Simulation summary

Calculations on V/1H-MoSe<sub>2</sub> free-standing monolayer with a four-Se vacancy cluster made of two adjacent empty columns (one V atom) (most stable binding configuration) with r²SCAN+rVV10 yield a perpendicular distance from the mid-plane of the sheet of 1.55 Å, a Q<sub>B</sub>(V) of 0.98 e, a Hirshfeld spin population of V, N↑ − N↓ of 2.16 μ_B, a net spin moment of 3 μ_B, a shortest V-Se distance of 2.48 Å and a shortest V-Mo distance of 2.52 Å. With r²SCAN+rVV10, we obtain for one Pb atom on a free-standing graphene monolayer with a divacancy and 4 substitutional O at its rim (transition state for permeation through the layer) (remark: the highest hop lies on one face, not in the crossing) a perpendicular distance from the mid-plane of the sheet of 1.57 Å, a Q<sub>B</sub>(Pb) of 1.35 e, a shortest Pb-O distance of 2.10 Å and a sheet distortion energy (E<sub>dist</sub>) of 3.86 eV. Calculations on one Ar atom on free-standing graphene with a divacancy rebuilt as three pentagons and three heptagons (physically adsorbed) with r²SCAN+rVV10 yield a perpendicular distance to the sheet mid-plane of 3.25 Å, a distance to the defect center projected onto the sheet plane of 1.93 Å, a Bader effective charge of Ar of -0.01 e, a smallest separation between the guest argon and any carbon atom of the host sheet of 3.56 Å, a maximal single-atom displacement in the host sheet of 0.01 Å and a total magnetic moment of 0.00 μ_B. Calculations on free-standing defect-free H-phase MoS<sub>2</sub> monolayer with one Li adatom, at 6% biaxial tensile strain (transition state for permeation through the layer) with r²SCAN+rVV10 yield a perpendicular distance from the mid-plane of the sheet of 0.00 Å, a Q<sub>B</sub>(Li) of 0.82 e, a Hirshfeld spin population of Li, N↑ − N↓ of 0.07 μ_B, a net spin moment of 3 μ_B, a shortest Li-Mo distance of 2.29 Å and a shortest Li-S distance of 2.42 Å.